We ran r2SCAN meta-GGA on tetragonal SnMn2O6 (No. 136) and found that its K0 is 233 GPa.

When monoclinic Hf29InN40 (No. 8) is calculated with r2SCAN meta-GGA, the K0 is 204 GPa.